Simulation summary

With r2SCAN+D3(BJ), we obtain for trigonal VHf$_{2}$Pt$_{2}$S$_{10}$ (space group P$\bar{3}$m1) a magnetic moment of 0.07 μB/atom. Calculations on triclinic C$_{5}$H$_{5}$N$_{3}$Te (space group P$\bar{1}$) with MS1 (remark: doubtful: it includes the strain energy of another functional's geometry) yield a formation energy of 0.07 eV/atom. With OFR2, we obtain for VCu3 (space group Pmmn) (remark: doubtful: it includes the strain energy of another functional's geometry) a formation energy of 0.14 eV/atom. Calculations on tetragonal Mn$_{5}$Fe$_{4}$Rh (space group P4/mmm) with PET-OMat-S (machine-learned potential) yield a volume of 11.6 Å³/atom.